Simulation summary

compound & symmetry & case & method & calculated E$_g$^dir [eV] & observed \\
\hline
MgZn2S3 & P3m1 & at 2 GPa & HSE12 & 4.054 & - \\
Rb3RhH6 & Fm-3m & -2.4% uniaxial strain along [110], other dimensions held & MVS & 3.399 & - \\
CdTe & - & -0.5% [111] uniaxial strain & DD-RSH-CAM & 1.548 & unstrained CdTe (F-43m): band gap = 1.5 eV (bulk) \\
MgZn$_2$Se$_3$ & Cmc2$_1$ & - & HSE & 2.874 & - \\